Crystal	Symmetry	Method	Remark	Magnetic moment per atom [μB/atom]
Hg6(AsO4)(BO3)	R3	r2SCAN meta-GGA	-	0.0
K4Sc2Si2O9	C2	r2SCAN meta-GGA	-	0.0
Bi2PtTeSe4	P3m1	r2SCAN+D4	-	0.0
RbPt	Cmcm	r2SCAN+rVV10	the magnetic order is undecided	0.1
Li2AuSb	F-43m	r2SCAN+rVV10	-	0.0
LaScH6	R-3	r2SCANh	-	0.0
ScTi2B4C	R-3m	r2SCAN meta-GGA	-	0.0
NbS2Cl2	Cm	r2SCAN+rVV10	-	0.0
YMgHgIn	F-43m	DFT (PBEsol)	-	0.0
calcium chloride	Pbcn	r2SCAN+rVV10	-	0.0
PbSn5N8	F-43m	HSE06 hybrid DFT	-	0.0
CuHg2	P4/mmm	r2SCAN+rVV10	-	0.0
Ho2ZnTiO6	P21/c	r2SCAN meta-GGA	4f moments left out	0.0
RbKTa2O6	P4/mmm	r2SCAN meta-GGA	-	0.0
KAlSiS4	I222	r2SCAN+rVV10	-	0.0
VRuOsGa	F-43m	r2SCAN meta-GGA	-	0.0